## extra H atom at an interstitial site near the amorphous La2O3/amorphous SiO2 interface, at a depth of 3.1 Å in amorphous La2O3 from interface 1, bonded to 1 La + 1 O for q = +1 and to 3 La for q = -1
HISS results
remark: one site in one model; the H stays a proton, with its electrons on the stack's own atoms; the same calculation in HSE06 missed its lab check
U_eff (q = 0): -1.47 eV

## C on Hf's site near the interface of monoclinic HfO2(001) on amorphous SiO2, d = 0.4 Å from interface 2 into the monoclinic HfO2 layer, site with 7 O nearest neighbours
TASK results
remark: one site in one model; includes a wider rearrangement of the stack; its depth differs with its charge; the same calculation in HSE06 missed its lab check
U_eff (q = -1): -2.79 eV

## vacant O site near the interface of orthorhombic-phase HfO2(100) on amorphous Al2O3, 1.3 Å deep in the a-Al2O3 layer measured from interface 1, bonded to 3 Al
TASK results
remark: one site in one model; includes a wider rearrangement of the stack; not converged with the cell's size; a lower structure may be missing; the same calculation in HSE06 missed its lab check
U_eff (q = +1): -1.03 eV

## N on O's site near the interface of SiO2 on the polar faces of Al0.25Ga0.75N, 2.2 Å into the amorphous SiO2 from interface 1, the metal face, (0001), of Al0.25Ga0.75N against SiO2, at a site bonded to 2 Si
HSE06 hybrid DFT results
remark: one site in one model; includes a wider rearrangement of the stack; this method missed its lab check
U_eff (q = +1): 0.40 eV
U_eff (q = 0): 0.04 eV
U_eff (q = -1): 3.75 eV

## extra O atom at an interstitial site near the amorphous Al2O3/amorphous InGaZnO4 interface, host a-InGaZnO4, depth from interface 1: 4.4 Å, bonded neighbors: 2 O at q = +2, 2 Ga and 1 Zn at q = -2
TASK results
remark: one site in one model; includes a wider rearrangement of the stack; the defect moves or rebonds away from this site; not converged with the cell's size; the same calculation in HSE06 missed its lab check
U_eff (q = -1): -0.02 eV

## interstitial H atom close to the interface between Al2O3 and 4H-SiC(0001), 2.5 Å into the 4H-SiC from interface 2, the C face, (000-1), of 4H-SiC against Al2O3, bonded to 1 C + 1 Si at charge +1, bonded to 1 C at charge -1
HSE06 hybrid DFT results
remark: one site in one model; this method missed its lab check
U_eff (q = 0): -0.19 eV

## In-for-P substitution near the interface of Al2O3 with In-terminated InP(001), 7.8 Å into the InP from interface 2, the lower cation-terminated (001) face of InP against Al2O3, at a site bonded to 4 In
TASK results
remark: one site in one model; the same calculation in HSE06 missed its lab check
U_eff (q = +1): 0.32 eV
U_eff (q = 0): 0.43 eV
U_eff (q = -1): 0.41 eV

## Ga vacancy near the interface of coherently strained Al0.25Ga0.75N on GaN(0001), depth 1.0 Å in GaN, interface 1 = Ga-polar (0001) GaN meeting Al0.25Ga0.75N, 4 N nearest neighbours
TASK results
remark: one site in one model; the same calculation in HSE06 missed its lab check
U_eff (q = -1): 0.42 eV
U_eff (q = -2): 0.43 eV

## near-interface Al vacancy in Al2O3/Al0.25Ga0.75N(0001), Al0.25Ga0.75N (0001) Ga-face against Al2O3, interface 1, 0.8 Å into Al0.25Ga0.75N, site bonded to 3 N + 1 O
HSE06 hybrid DFT results
remark: one site in one model; the defect moves or rebonds away from this site; includes a wider rearrangement of the stack; not converged with the cell's size; this method missed its lab check
U_eff (q = +3): 1.18 eV
U_eff (q = +2): 0.26 eV

## a-In-Ga-Zn-O (In:Ga:Zn = 4:1:1) containing an O_i defect, at a site where it rests at charge 0 as a peroxide ion, with O bonded to Ga at 2.00 Å, In at 2.26 Å, Zn at 2.30 Å, and O bonded to Zn at 1.99 Å, Ga at 2.03 Å, In at 2.28 Å
HSE06 hybrid DFT results
remark: a learned potential made the glass; not checked against measurements, and a related check on crystals missed; a single hole may be bound too weakly; one site in one model; includes a lasting rearrangement of the glass
effective correlation energy U: 0.18 eV

## Ga vacancy near the SiO2 interface on both polar faces of GaN, depth 5.9 Å in GaN, interface 1 = Ga-polar (0001) GaN meeting SiO2, 4 N nearest neighbours
HISS results
remark: one site in one model; the defect moves or rebonds away from this site; not converged with the cell's size; an unsure charge correction; the same calculation in HSE06 missed its lab check
U_eff (q = +3): 0.95 eV

## V_Si near the interface of HfO2/SiO2 on Si0.75Ge0.25(001) strained to Si, interface 4 (SiO2 at the lower (001) face of Si0.75Ge0.25), 3.1 Å into Si0.75Ge0.25, bonded to 2 Ge + 2 Si
TASK results
remark: one site in one model; a nearby site is lower; a lower state of another sort isn't counted; not converged with the cell's size; the same calculation in HSE06 missed its lab check
U_eff (q = 0): 0.38 eV
U_eff (q = -1): 0.39 eV

## interstitial O atom close to the interface between SiO2 and 4H-SiC(11-20), 0.6 Å inside a-SiO2 from interface 1, Si coordination number 2 (q = +2) and 2 (q = -2)
HISS results
remark: one site in one model; the defect moves or rebonds away from this site; the same calculation in HSE06 missed its lab check
U_eff (q = +1): -0.19 eV

## S vacancy near the interface of amorphous HfO2 on one-layer MoS2, 1.5 Å from interface 1 on the monolayer MoS2 side, 3-fold Mo-coordinated site
r2SCAN+rVV10 results
remark: one site in one model; a nearby site is lower; a lower state of another sort isn't counted; a broken-symmetry spin state; the same calculation in HSE06 missed its lab check
U_eff (q = -1): 0.52 eV
U_eff (q = -2): 0.68 eV

## interstitial O near the interface of amorphous HfO2 on amorphous In2O3, 6.8 Å into the amorphous In2O3 from interface 1, bonded to 1 In + 2 O at charge +2, bonded to 4 In at charge -2
HSE06 hybrid DFT results
remark: one site in one model; includes a wider rearrangement of the stack; the defect moves or rebonds away from this site; not converged with the cell's size; its depth differs with its charge; this method missed its lab check
U_eff (q = 0): 1.78 eV
U_eff (q = -1): -1.50 eV

## Sb on Si's site near the interface of SiO2 on Si0.75Ge0.25(001) strained to Si, 1.7 Å into the amorphous SiO2 from interface 1, at a site bonded to 4 O
TASK results
remark: one site in one model; includes a wider rearrangement of the stack; the same calculation in HSE06 missed its lab check
U_eff (q = 0): 0.66 eV